Calculated properties

Within r2SCAN+SOC, the (10-10) surface of Ca3PdGa3Ge2 in P-62m (6.0 Å film) is found to have a specific surface energy of 1.08 J/m^2.
IrRh2In3 (010) in Cmmm (slab thickness = 13.1 Å) was studied in r2SCAN meta-GGA, where its specific surface energy equals 1.36 J/m^2.
LaPdNiSb2 (100) in P4/nmm (slab thickness = 9.1 Å) was studied in r2SCAN meta-GGA, where its specific surface energy equals 0.86 J/m^2.
The (110) surface of Ti3Ge in Cmcm (10.0 Å film) was studied in HSE06 hybrid DFT (remark: doubtful: it includes the strain energy of another functional's geometry), where its specific surface energy equals 2.29 J/m^2.
CoPt (110) in P4/nmm (slab thickness = 7.6 Å) was studied in r2SCAN meta-GGA, where its specific surface energy equals 2.22 J/m^2.
Ca5Pd4Ag (110) in P4/mmm (slab thickness = 5.0 Å) was studied in r2SCAN+SOC (remark: doubtful: it includes the strain energy of another functional's geometry), where its specific surface energy equals 0.71 J/m^2.
Within SevenNet-0 (machine-learned potential), KCrSeTe (11-20) in R3m (slab thickness = 3.9 Å) is found to have a specific surface energy of 0.17 J/m^2.
La2ScTiO6 (010) in P21/c (slab thickness = 5.7 Å) was studied in DFT (PBEsol), where its specific surface energy equals 1.11 J/m^2.
Within PET-MAD-S 1.6 (machine-learned potential), the (100) surface of Ag2CdGeS4 in I-42m (11.2 Å film) is found to have a specific surface energy of 0.66 J/m^2.
FeIr4Rh3 (010) in C2/m (slab thickness = 4.0 Å) was studied in DFT (PBEsol), where its specific surface energy equals 3.03 J/m^2.
CoNiCu2 (11-20) in R-3m (slab thickness = 4.9 Å) was studied in HISS (remark: doubtful: it includes the strain energy of another functional's geometry), where its specific surface energy equals 1.47 J/m^2.
SrYAgSe3 (001) in P21/m (slab thickness = 8.9 Å) was studied in SevenNet-l3i5 (machine-learned potential), where its specific surface energy equals 0.36 J/m^2.
CoNi2 (0001) in P-3m1 (slab thickness = 12.0 Å) was studied in WC, where its specific surface energy equals 2.46 J/m^2.
The (100) surface of BaRuRhP2 in I-4m2 (4.0 Å film) was studied in PET-MAD-S 1.6 (machine-learned potential), where its specific surface energy equals 1.31 J/m^2.
Within r2SCAN meta-GGA, the (100) surface of CuIn2PSe2 in I-4m2 (4.1 Å film) is found to have a specific surface energy of 0.44 J/m^2.
Within vdW-DF-cx, the (110) surface of Sc5PtAu4 in P4/mmm (7.1 Å film) (remark: doubtful: it includes the strain energy of another functional's geometry) is found to have a specific surface energy of 1.62 J/m^2.